compound, symmetry, functional, remark, result
Ge2Si2TaW, P4/mmm, MACE-MPA-0 (machine-learned potential), without LO-TO splitting, highest phonon wavenumber at q = 0 (without LO–TO splitting) 359 1/cm
C2SiW, P63mc, PBEsol, -, N(E) within ~0.2 eV of EF 0.362 states/eV per atom; arithmetic mean of the Voigt and Reuss shear moduli 115.1 GPa; Hill-averaged Young's modulus 296.8 GPa; second-order elastic constant C11 412.9 GPa; second-order elastic constant C12 153.4 GPa; second-order elastic constant C13 125.3 GPa
CaZn2P2, P-3m1, PET-OMAD-S (machine-learned potential), without LO-TO splitting, highest phonon wavenumber at q = 0 (without LO–TO splitting) 291 1/cm
ordered Ta0.5Nb0.5N, P-6m2, r2SCAN, -, bulk elastic modulus 346 GPa
CaF2, Fm-3m, RPBE, -, hole conductivity effective mass (directional harmonic mean) 2.198 m0
VW, Pm-3m, PBE, doubtful: it includes the strain energy of another functional's geometry, ΔE_mix vs. Im-3m V and Im-3m W -76.05 meV per atom
ordered Na0.25Li0.75I, Pm-3m, PET-OMAD-S (machine-learned potential), -, bulk elastic modulus 20 GPa
KAs4O6I, P6/mmm, PBEsol, -, lowest ω_opt(Γ) (< 0 if imaginary) 40.12 1/cm